First-principles data

1. bare TiN(100), reaction MoCl5 → MoCl4* + Cl* at a full inhibitor layer of acetone (bound by acetone → C3H5O* + ½ H2; 3.4 per nm²), less one molecule per cell,, 1.78 nm² cell, gas at 10 Pa: transition-state theory on r²SCAN+rVV10 (remark: not checked against measurements; from a constrained structure, not a true saddle; the product can fall back, so it assumes a further step that takes 1 s; with estimated vibrations) log10 of the net turnover frequency in s⁻¹ at 250 °C, neglecting competing reactions -8.3, log10 of the net turnover frequency in s⁻¹ at 400 °C, neglecting competing reactions -6.3, log10 of the net turnover frequency in s⁻¹ at 550 °C, neglecting competing reactions -5.1
2. bare Ru(0001), reaction C8H17S* + H2 → OctSH + H* at a full inhibitor layer of 1-octanethiol (bound by OctSH → C8H17S* + ½ H2; 5.7 per nm²), 1.57 nm² cell, gas at 10 Pa: transition-state theory on optB88-vdW//r²SCAN+rVV10 (remark: r2SCAN+rVV10 missed its lab check on layers' densities and losses; a lower path may exist; the loss may only thin the layer) log10 of the net turnover frequency in s⁻¹ at 150 °C, neglecting competing reactions -27.8, log10 of the net turnover frequency in s⁻¹ at 250 °C, neglecting competing reactions -20.6, log10 of the net turnover frequency in s⁻¹ at 350 °C, neglecting competing reactions -15.8, log10 of the net turnover frequency in s⁻¹ at 450 °C, neglecting competing reactions -12.3
3. hydroxylated monoclinic ZrO2(-111), with 4.5 bridging OH per nm², carrying the product of O-H* + Ru(PhEt)(Et-chd) → O-Ru(PhEt)(Et-chd·H)*, reaction Ru(PhEt)(Et-chd·H)* + H2 → Ru(Et-chd·H)(H2)* + PhEt (with further changes of bonds, with the co-reactant's H-H bond parted), A = 1.33 nm², P = 10 Pa: transition-state theory on HSE06-D3(BJ)//r²SCAN+rVV10 (remark: not checked against measurements; a lower path may exist; an unconfirmed saddle; other bonds change too; the saddle may be that of another motion; with estimated vibrations) log10 of the net turnover frequency in s⁻¹ at 150 °C, neglecting competing reactions -9.8, log10 of the net turnover frequency in s⁻¹ at 250 °C, neglecting competing reactions -7.5, log10 of the net turnover frequency in s⁻¹ at 350 °C, neglecting competing reactions -5.9, log10 of the net turnover frequency in s⁻¹ at 450 °C, neglecting competing reactions -4.7
4. a-HfO2 with an OH site density of 6.7 sites/nm², reaction [C2H3O2]* + HfCpCl3 → Cl* + [C2H3O2]Hf(C5H5)Cl2* (HfCpCl3 = trichloro(cyclopentadienyl)hafnium) at a full inhibitor layer of acetic acid (bound by AcOH + OH* → C2H3O2* + H2O; 6.7 per nm²), less one molecule per cell,, A = 1.19 nm², P = 10 Pa: transition-state theory on rev-vdW-DF2//r²SCAN+rVV10 (remark: not checked against measurements; an unconfirmed saddle; one patch of a glass that a learned potential made; other bonds change too; the product can fall back, so it assumes a further step that takes 1 s; with estimated vibrations) log10 of the net turnover frequency in s⁻¹ at 150 °C, neglecting competing reactions -13.6, log10 of the net turnover frequency in s⁻¹ at 250 °C, neglecting competing reactions -13.9, log10 of the net turnover frequency in s⁻¹ at 350 °C, neglecting competing reactions -14.0
5. bare W(110) slab, reaction [C4H9S]* + SiH2I2 → I* + [C4H9S]SiH2I* at a full inhibitor layer of butanethiol (bound by BuSH → C4H9S* + ½ H2; 6.1 per nm²), less one molecule per cell,, A = 1.48 nm², P = 10 Pa: transition-state theory on rev-vdW-DF2//r²SCAN+rVV10 (remark: not checked against measurements; a product has no bond to the surface, and might desorb; from a constrained structure, not a true saddle; other bonds change too; the reference layer relaxed to a lower form; the top may be a constrained point on the way into the layer; with estimated vibrations) log10 of the net turnover frequency in s⁻¹ at 250 °C, neglecting competing reactions 1.4, log10 of the net turnover frequency in s⁻¹ at 400 °C, neglecting competing reactions 1.1, log10 of the net turnover frequency in s⁻¹ at 550 °C, neglecting competing reactions 0.8
6. bare Cu(111), reaction Ru(EtCp)2 → Ru(EtCp)* + EtCp* (Ru(EtCp)2 = bis(ethylcyclopentadienyl)ruthenium) at a full inhibitor layer of (dimethylamino)dimethyl(octyl)silane (bound by SiMe2(nOct)(NMe2) → SiC12H28N* + ½ H2; 1.3 per nm²), 1.48 nm² cell, gas at 10 Pa: transition-state theory on rev-vdW-DF2//r²SCAN+rVV10 (remark: not checked against measurements; a surface atom is drawn up, over an unknown barrier; from a constrained structure, not a true saddle; the final products' energy is unknown; with estimated vibrations) log10 of the net turnover frequency in s⁻¹ at 150 °C, neglecting competing reactions -35.5, log10 of the net turnover frequency in s⁻¹ at 250 °C, neglecting competing reactions -28.8, log10 of the net turnover frequency in s⁻¹ at 350 °C, neglecting competing reactions -24.2
7. amorphous Si2N2O surface model with NH2, OH and NH groups at respective areal densities of 1.7, 3.4 and 3.4 nm⁻², reaction O-H* + Ru(PhEt)(Et-chd) → O-Ru(PhEt)(Et-chd·H)* (Ru(PhEt)(Et-chd) = (1-ethyl-1,4-cyclohexadiene)(ethylbenzene)ruthenium), A = 1.18 nm², P = 10 Pa: transition-state theory on HSE06-D3(BJ)//r²SCAN+rVV10 (remark: r2SCAN+rVV10 missed its lab check on sticking probabilities; a lower path may exist; its edge-sharing tetrahedra may be unusually reactive; one patch of a glass that a learned potential made; the product can fall back, so it assumes a further step that takes 1 s; the slab has a lower form) log10 of the net turnover frequency in s⁻¹ at 150 °C, neglecting competing reactions -13.3, log10 of the net turnover frequency in s⁻¹ at 250 °C, neglecting competing reactions -13.9, log10 of the net turnover frequency in s⁻¹ at 350 °C, neglecting competing reactions -14.3, log10 of the net turnover frequency in s⁻¹ at 450 °C, neglecting competing reactions -14.5
8. amorphous TiO2 with 4.1 OH per nm², reaction Ru(cymene)(chd) → Ru(cymene)* + chd (Ru(cymene)(chd) = (1,3-cyclohexadiene)(p-cymene)ruthenium), 1.46 nm² cell, gas at 10 Pa: transition-state theory on optB88-vdW//r²SCAN+rVV10 (remark: r2SCAN+rVV10 missed its lab check on sticking probabilities; a higher saddle may lie on the way; a lower path may exist; a spin crossing wasn't calculated; one patch of a glass that a learned potential made; the saddle covers only part of the step) log10 of the net turnover frequency in s⁻¹ at 150 °C, neglecting competing reactions -7.9, log10 of the net turnover frequency in s⁻¹ at 250 °C, neglecting competing reactions -4.0, log10 of the net turnover frequency in s⁻¹ at 350 °C, neglecting competing reactions -3.3, log10 of the net turnover frequency in s⁻¹ at 450 °C, neglecting competing reactions -2.9
9. β-Si3N4(0001) with 6.0 OH and 6.0 NH per nm², carrying the product of Ru(chd)(CO)3 → Ru(chd)(CO)2* + CO, reaction Ru(chd)(CO)2* + H2 → Ru(chd)(CO)2(H2) (which leaves the surface), 1.50 nm² cell, gas at 10 Pa: transition-state theory on r²SCAN+rVV10 (remark: not checked against measurements; the reference surface relaxed to a lower form; the slab has a lower form) log10 of the net turnover frequency in s⁻¹ at 150 °C, neglecting competing reactions -0.5, log10 of the net turnover frequency in s⁻¹ at 250 °C, neglecting competing reactions 0.4, log10 of the net turnover frequency in s⁻¹ at 350 °C, neglecting competing reactions 1.1, log10 of the net turnover frequency in s⁻¹ at 450 °C, neglecting competing reactions 1.5
10. α-cristobalite SiO2(101) with a surface Si-H density of 4.9 nm⁻², reaction Si-H* + RuCp2 → Si-Ru(C5H5)* + CpH (RuCp2 = bis(cyclopentadienyl)ruthenium), A = 1.63 nm², P = 10 Pa: transition-state theory on HSE06-D3(BJ)//r²SCAN+rVV10 (remark: r2SCAN+rVV10 missed its lab check on sticking probabilities) log10 of the net turnover frequency in s⁻¹ at 150 °C, neglecting competing reactions -23.7, log10 of the net turnover frequency in s⁻¹ at 250 °C, neglecting competing reactions -18.3, log10 of the net turnover frequency in s⁻¹ at 350 °C, neglecting competing reactions -14.9, log10 of the net turnover frequency in s⁻¹ at 450 °C, neglecting competing reactions -12.5
11. amorphous WO3 with 4.1 OH per nm² (a model of tungsten's native oxide), reaction C4H10O3P* + H2O → BuPO3H2 + OH* at a full inhibitor layer of butylphosphonic acid (bound by BuPO3H2 + OH* → PC4H10O3* + H2O; 1.4 per nm²), 1.46 nm² cell, gas at 10 Pa: transition-state theory on r²SCAN+rVV10 (remark: this method missed its lab check on layers' densities and losses; an approximate top, which may be no true saddle; an unconfirmed saddle; one patch of a glass that a learned potential made; with estimated vibrations) log10 of the net turnover frequency in s⁻¹ at 150 °C, neglecting competing reactions -13.4, log10 of the net turnover frequency in s⁻¹ at 250 °C, neglecting competing reactions -10.2, log10 of the net turnover frequency in s⁻¹ at 350 °C, neglecting competing reactions -8.0, log10 of the net turnover frequency in s⁻¹ at 450 °C, neglecting competing reactions -6.4
12. bare Mo(110), reaction [C6H17N2Si]* + Mo(CO)6 → [C6H17N2Si]Mo(CO)5* + CO at a full inhibitor layer of bis(dimethylamino)dimethylsilane (bound by SiMe2(NMe2)2 → SiC6H17N2* + ½ H2; 2.0 per nm²), 1.54 nm² cell, gas at 10 Pa: transition-state theory on r²SCAN+rVV10 (remark: not checked against measurements; an unconfirmed saddle; other bonds change too; with estimated vibrations) log10 of the net turnover frequency in s⁻¹ at 150 °C, neglecting competing reactions -21.2, log10 of the net turnover frequency in s⁻¹ at 250 °C, neglecting competing reactions -17.9, log10 of the net turnover frequency in s⁻¹ at 350 °C, neglecting competing reactions -15.5
13. NH2/H-terminated Si(100)-(2×1) (one of each per dimer, all NH2 on the same side of the dimer row), reaction Si-H* + Hf(NEtMe)4 → Si-Hf(NEtMe)3* + HNEtMe (Hf(NEtMe)4 = tetrakis(ethylmethylamido)hafnium), A = 1.18 nm², P = 10 Pa: transition-state theory on rev-vdW-DF2//r²SCAN+rVV10 (remark: this method missed its lab check on sticking probabilities; a lower path may exist; crowded by its periodic images; with estimated vibrations) log10 of the net turnover frequency in s⁻¹ at 150 °C, neglecting competing reactions -6.8, log10 of the net turnover frequency in s⁻¹ at 250 °C, neglecting competing reactions -6.5, log10 of the net turnover frequency in s⁻¹ at 350 °C, neglecting competing reactions -6.2, log10 of the net turnover frequency in s⁻¹ at 450 °C, neglecting competing reactions -6.1
14. wurtzite CoO(0001) with 5.7 bridging OH per nm² (a model of cobalt's native oxide), reaction Mo(NtBu)2(NMe2)2 → Mo(NtBu)2(NMe2)* + NMe2* (Mo(NtBu)2(NMe2)2 = bis(tert-butylimido)bis(dimethylamido)molybdenum), 1.40 nm² cell, gas at 10 Pa: transition-state theory on optB88-vdW//r²SCAN+rVV10 (remark: r2SCAN+rVV10 missed its lab check on sticking probabilities; a lower path may exist; the product can fall back, so it assumes a further step that takes 1 s; this method nearly closes the oxide's gap; with estimated vibrations) log10 of the net turnover frequency in s⁻¹ at 150 °C, neglecting competing reactions 0.4, log10 of the net turnover frequency in s⁻¹ at 250 °C, neglecting competing reactions -2.4, log10 of the net turnover frequency in s⁻¹ at 350 °C, neglecting competing reactions -5.1, log10 of the net turnover frequency in s⁻¹ at 450 °C, neglecting competing reactions -7.1
15. amorphous RuO2 film on Ru(0001) bearing 3.8 OH/nm² (model of the native oxide on Ru), reaction Ru(EtCp)2 → C14H17Ru* + H* (by C-H scission, and then H2O leaves to the gas; Ru(EtCp)2 = bis(ethylcyclopentadienyl)ruthenium) at a full inhibitor layer of pyridine (bound by pyridine → pyridine*; 1.9 per nm²), less one molecule per cell,, A = 1.57 nm², P = 10 Pa: transition-state theory on rev-vdW-DF2//r²SCAN+rVV10 (remark: not checked against measurements; a higher saddle may lie on the way; an unconfirmed saddle; its electronic state is in doubt; one patch of a glass that a learned potential made; with estimated vibrations) log10 of the net turnover frequency in s⁻¹ at 150 °C, neglecting competing reactions -5.0, log10 of the net turnover frequency in s⁻¹ at 250 °C, neglecting competing reactions -4.2, log10 of the net turnover frequency in s⁻¹ at 350 °C, neglecting competing reactions -3.7
16. a-MoO3 with 4.1 OH/nm² (Mo native oxide model), reaction Hf(NMe2)4 → Hf(NMe2)3* + NMe2* (Hf(NMe2)4 = tetrakis(dimethylamido)hafnium) at a full inhibitor layer of 3-hexyne (bound by hexyne + H* → C6H11*; 2.7 per nm²), less one molecule per cell,, A = 1.46 nm², P = 10 Pa: transition-state theory on r²SCAN+rVV10 (remark: not checked against measurements; a surface atom is drawn up, over an unknown barrier; from a constrained structure, not a true saddle; one patch of a glass that a learned potential made; the product can fall back, so it assumes a further step that takes 1 s; with estimated vibrations) log10 of the net turnover frequency in s⁻¹ at 150 °C, neglecting competing reactions 3.4, log10 of the net turnover frequency in s⁻¹ at 250 °C, neglecting competing reactions -0.3, log10 of the net turnover frequency in s⁻¹ at 350 °C, neglecting competing reactions -2.8
17. amorphous Ta2O5 with 4.7 OH per nm² after the reaction O-H* + Ru(EtCp)(NC4H4) → O-Ru(EtCp)* + pyrrole, reaction Ru(EtCp)* + H2 → RuH* + EtCpH, A = 1.27 nm², P = 10 Pa: transition-state theory on HSE06-D3(BJ)//r²SCAN+rVV10 (remark: not checked against measurements; a lower path may exist; one patch of a glass that a learned potential made; the product can fall back, so it assumes a further step that takes 1 s; the slab has a lower form) log10 of the net turnover frequency in s⁻¹ at 150 °C, neglecting competing reactions -13.9, log10 of the net turnover frequency in s⁻¹ at 250 °C, neglecting competing reactions -13.3, log10 of the net turnover frequency in s⁻¹ at 350 °C, neglecting competing reactions -11.1, log10 of the net turnover frequency in s⁻¹ at 450 °C, neglecting competing reactions -8.5
18. Cu2O(100) with 5.6 bridging OH per nm² (a model of copper's native oxide), carrying the product of O-H* + Mo(NMe2)4 → O-Mo(NMe2)3* + HNMe2, reaction Mo(NMe2)3* + H2 → MoH(NMe2)2* + HNMe2, 1.43 nm² cell, gas at 10 Pa: transition-state theory on r²SCAN+rVV10 (remark: not checked against measurements; a structure isn't fully relaxed; its electronic state is in doubt) log10 of the net turnover frequency in s⁻¹ at 150 °C, neglecting competing reactions -9.2, log10 of the net turnover frequency in s⁻¹ at 250 °C, neglecting competing reactions -7.1, log10 of the net turnover frequency in s⁻¹ at 350 °C, neglecting competing reactions -5.6, log10 of the net turnover frequency in s⁻¹ at 450 °C, neglecting competing reactions -4.6
19. bare Rh(111), reaction RuO4 → RuO3* + O*, 0.99 nm² cell, gas at 10 Pa: transition-state theory on r²SCAN+rVV10 (remark: this method missed its lab check on sticking probabilities; a bond of the adsorbed molecule is much longer than in the gas; a higher saddle may lie on the way; a lower path may exist; r2SCAN+rVV10's magnetism here may be an artefact) log10 of the net turnover frequency in s⁻¹ at 150 °C, neglecting competing reactions 4.3, log10 of the net turnover frequency in s⁻¹ at 250 °C, neglecting competing reactions 4.3, log10 of the net turnover frequency in s⁻¹ at 350 °C, neglecting competing reactions 4.2, log10 of the net turnover frequency in s⁻¹ at 450 °C, neglecting competing reactions 4.2
20. Si0.5Ge0.5(100)-(2×1), with one H on each dimer atom, reaction MoCl5 → MoCl5* (in which the surface's Si-Ge bond parts), 1.22 nm² cell, gas at 10 Pa: transition-state theory on HSE06-D3(BJ)//r²SCAN+rVV10 (remark: r2SCAN+rVV10 missed its lab check on sticking probabilities; a structure isn't fully relaxed; one random arrangement of the alloy; other bonds change too; the product can fall back, so it assumes a further step that takes 1 s; with estimated vibrations) log10 of the net turnover frequency in s⁻¹ at 150 °C, neglecting competing reactions -2.2, log10 of the net turnover frequency in s⁻¹ at 250 °C, neglecting competing reactions -4.3, log10 of the net turnover frequency in s⁻¹ at 350 °C, neglecting competing reactions -5.7, log10 of the net turnover frequency in s⁻¹ at 450 °C, neglecting competing reactions -6.8
21. a-Al2O3 with an OH site density of 7.2 sites/nm², reaction [C5H7O2]* + Hf(NMe2)4 → NMe2* + [C5H7O2]Hf(NMe2)3* (Hf(NMe2)4 = tetrakis(dimethylamido)hafnium) at a full inhibitor layer of acetylacetone (enol) (bound by Hacac + OH* → C5H7O2* + H2O; 3.6 per nm²), A = 1.11 nm², P = 10 Pa: transition-state theory on HSE06-D3(BJ)//r²SCAN+rVV10 (remark: not checked against measurements; from a constrained structure, not a true saddle; one patch of a glass that a learned potential made; the product can fall back, so it assumes a further step that takes 1 s; the slab has a lower form; the top may be a constrained point on the way into the layer; with estimated vibrations) log10 of the net turnover frequency in s⁻¹ at 150 °C, neglecting competing reactions -27.2, log10 of the net turnover frequency in s⁻¹ at 250 °C, neglecting competing reactions -23.0